{"compound": "aqueous cleavage of the Si-C bond of SiF3-CH=CH2 (a cluster model of a low-k film, as made or after a plasma) by acid hydrolysis with H3O⁺", "system": "extra explicit waters: 3, etchant: 1 M, mechanism: associative, path: alternative to the lowest found", "method": "ωB97M-V/C-PCM//B3LYP-D4", "remark": "this method missed its lab check; probably too high, as the hydronium must stay beside the bond", "Gibbs energy barrier at 25 °C (largest rise from the reactants or any minimum reached first) [kJ/mol]": 164.0}
{"compound": "the gas-phase abstraction Cu(P(CH3)3)(acac) + Cl → Cu(CH3C(O)CHC(CH2)O)(P(CH3)3) + HCl", "system": "acac: acetylacetonate", "method": "transition-state theory with Eckart tunneling on ωB97M-V//ωB97X-D3(BJ)", "remark": "not checked against measurements; overstated, as the saddle lies below the reactants; the pair may be trapped as a complex", "log10 of the rate constant in cm³ molecule⁻¹ s⁻¹ (100 °C, high-pressure limit)": -10.1, "log10 of the rate constant in cm³ molecule⁻¹ s⁻¹ (200 °C, high-pressure limit)": -10.4, "log10 of the rate constant in cm³ molecule⁻¹ s⁻¹ (300 °C, high-pressure limit)": -10.6, "log10 of the rate constant in cm³ molecule⁻¹ s⁻¹ (400 °C, high-pressure limit)": -10.8}
{"compound": "hydroxylated anatase TiO2(001), with 4.7 terminal OH per nm²", "system": "Br atom (in Br3Ti; bonded to Ti; accepting an H bond from O) of the adsorbed product of the step O-H* + TiBr4 → O-TiBr3* + HBr, coverage 0.78 per nm²", "method": "PBEsol ΔSCF on r²SCAN+rVV10 geometries", "remark": "not checked against measurements; the real surface's full reconstruction is left out; the product may have lower forms", "core-level Br 3d5/2 binding-energy shift (relative to Br bonded to Ti in gaseous TiBr4) [eV]": -1.45}
{"compound": "Ce-substituted Pca2₁ HfO2, 12.5% of cation sites", "system": "(001) film, -2% biaxial strain, Hf28Ce4O64 SQS cell, homogeneous polarization switching via Pbcm with O crossing the cation planes", "method": "LDA", "remark": "not checked against measurements", "energy of the reversed state relative to the start, with the dopants left in place [meV per formula unit]": -0.2, "spontaneous polarization (half the charge switched along c) [μC/cm²]": 72.5}
{"compound": "monoclinic HfO2", "system": "F-on-O substitution paired with a La-on-Hf substitution, charge +1, spin 1/2, on the O site with 3 Hf at a mean 2.08 Å, about C1 symmetry, nucleus: La with 6 O at 2.28 to 2.43 Å and 1 F at 2.32 Å, part of the defect, 2.35 Å from the atom with the most spin", "method": "HSE06", "remark": "the isotropic part lacks core polarization", "principal ¹³⁹La hyperfine value (smallest in size) [MHz]": 80.8, "principal ¹³⁹La hyperfine value (middle in size) [MHz]": 81.6, "principal ¹³⁹La hyperfine value (largest in size) [MHz]": 203}
{"compound": "reaction Rh(C2H4)2(acac)* → Rh(CH3C(O)CHC(CH2)O)(C2H4)2* + H* on Rh(211) precovered with 7.9 NH per nm²", "system": "1.78 nm² cell, acac: acetylacetonate", "method": "harmonic transition-state theory on optB88-vdW//rev-vdW-DF2", "remark": "the same calculation in rev-vdW-DF2 missed its lab check on clean surfaces' barriers; may be too fast, as any rise to the separated fragments isn't counted", "log10 of the forward rate constant in s⁻¹ (200 °C)": -0.5, "log10 of the forward rate constant in s⁻¹ (300 °C)": 1.7, "log10 of the forward rate constant in s⁻¹ (400 °C)": 3.2, "log10 of the reaction probability per collision from the gas (300 °C, if the layer doesn't block it)": -4.3}
{"compound": "α-Ge", "system": "substitutional Bi impurity paired with an interstitial H atom, lowest-energy structure taken separately for each charge", "method": "HSE06", "lowest principal value of the elastic dipole (positive if it expands the crystal) (charge 0) [eV]": 7.5, "middle principal value of the elastic dipole (positive if it expands the crystal) (charge 0) [eV]": 7.5, "highest principal value of the elastic dipole (positive if it expands the crystal) (charge 0) [eV]": 10.2}
{"compound": "IrSi", "space_group": "Pnma", "system": "structure type MnP, b < a < c, shear plane (001), shear direction [010], all other σij = 0", "method": "RPBE", "remark": "the same calculation in r2SCAN missed its lab check", "ideal shear strength (first peak of the true stress) [GPa]": 12.6}
{"compound": "the reaction CH3CH2OH* → CH2CH2OH* + H* on Mo(110) precovered with 5.3 I per nm²", "system": "1.12 nm² cell", "method": "r²SCAN+rVV10//rev-vdW-DF2", "remark": "not checked against measurements; the layer rearranges into a higher form than its reference, and a lower one may exist", "reaction energy (each species adsorbed separately) [eV]": 0.13}
{"compound": "HfSiO4", "space_group": "I4_1/amd", "system": "B-on-Si substitution paired with a vacancy on the O sublattice, spin-1/2 center with charge +2, near-Cs symmetry", "method": "DD-PBE0 on HSE06 geometries", "net spin on all the B atoms [electrons]": -0.02, "net spin on all the Hf atoms [electrons]": -0.01, "net spin on all the O atoms [electrons]": 1.03, "net spin on all the Si atoms [electrons]": 0.00}
{"compound": "amorphous multicomponent oxide with In, Ga and Zn cations in a mole ratio of 1:1:2", "system": "O atom (bonded to 1 In, 1 Ga and 2 Zn; 3.86 Å from the defect) at interstitial H (charge -1; as a hydroxyl; nearest metals Ga at 2.3 Å, Ga at 2.4 Å, In at 2.8 Å, In at 2.8 Å and Zn at 2.9 Å)", "method": "HSE06 on r²SCAN geometries", "remark": "such values missed their lab check; a learned potential made the glass; it may ionize in a larger cell; metals trap two of the electrons, and in HSE06 such forms are almost never as stable as charge +1; includes a lasting rearrangement of the glass", "quadrupole coupling C_Q of ¹⁷O [MHz]": 3.08}
{"compound": "amorphous Ga-Zn-O with Ga:Zn = 2:1", "system": "O atom (bonded to 1 Ga and 2 Zn at 1.82 to 1.91 Å) (the higher in coupling of 2 such), pristine structure from quench run 4", "method": "r²SCAN with semicore states", "remark": "such values missed their lab check; a learned potential made the glass", "quadrupole coupling C_Q of ¹⁷O [MHz]": 5.85}